compound	space group	case	functional	remark	result	experiment
Ga1 V3	P6₃/mmc, hexagonal	-	DFT (LDA)	doubtful: the average over energy may be far from the value at the Fermi level itself, and can even change the other way	near-Fermi-level density of states (DOS, window half-width ≈ 0.2 eV) 1.575 states/eV per atom	-
UReB4	Cmmm	-	DFT (LDA)	doubtful: it includes the strain energy of another functional's geometry	E_form -0.52 eV atom⁻¹	-
P1 Se1 V1	Immm, orthorhombic	-	DFT (r2SCAN)	-	theoretical energy gap 0.00 eV	-
Ca1 Ga1 Zn2	R-3m, rhombohedral	-	DFT-PBEsol	-	atomic volume 20.1 Å³ per atom	-
Hf2 S1 Se5 Sn1	P3m1, trigonal	+2% biaxial strain in the (0001) plane	r2SCAN+D3(BJ)	-	average electron effective mass 0.49 m_0	-
Co1 Ir6 Ru1	P4/mmm, tetragonal	at 5 GPa	DFT-PBEsol	-	near-Fermi-level density of states (DOS, window half-width ≈ 0.2 eV) 1.096 states/eV per atom	-
Pb7 S1 Te6	C2/m, monoclinic	-	hybrid DFT (HSE06)	-	theoretical direct band gap 1.064 eV	-
C2 Pb1 Ta1	P3m1, trigonal	-	DFT (LDA)	doubtful: it includes the strain energy of another functional's geometry	E_form 0.94 eV atom⁻¹	-
brookite TiO2	Pbca	+5.4% shear strain between [001] and [100]	hybrid DFT (HSE06)	-	theoretical direct band gap 3.801 eV	unstrained TiO2 (brookite, Pbca): band gap 3.2 eV (approximate)
ScRh3B	Pm-3m	-	vdW-DF-cx	-	near-Fermi-level density of states (DOS, window half-width ≈ 0.2 eV) 0.643 states/eV per atom	-
Al1 As1 In1 P1	R3m, rhombohedral	-	PBEsol+D3(BJ)	-	atomic volume 23.5 Å³ per atom	-
zinc-blende SiSn	-	-	PBEsol+SOC	-	average electron effective mass 0.13 m_0	-
K2PdSe2	Cmc21	-	MACE-MPA-0 (machine-learned potential)	-	Voigt–Reuss–Hill shear modulus 9.35 GPa; isotropic Young's modulus in the Voigt–Reuss–Hill (VRH) scheme 24.96 GPa; Poisson's ratio from the Hill-averaged bulk and shear moduli 0.334; speed of sound (longitudinal, polycrystalline) 3.090 km/s; polycrystalline transverse sound velocity 1.543 km/s; Debye temperature from elastic wave velocities 167.8 K	-
C₈H₁₀P₂	P2₁/c, monoclinic	at 1 GPa	M06-SX	-	theoretical direct band gap 4.679 eV	-
SnSi4C5	R3m	-	GFN1-xTB (tight binding)	-	bulk modulus 200 GPa	-
Cd2SnS3	P-3m1	-	MACE-MPA-0 (machine-learned potential)	without LO-TO splitting	highest-frequency Γ mode without LO–TO splitting 243 cm^-1	-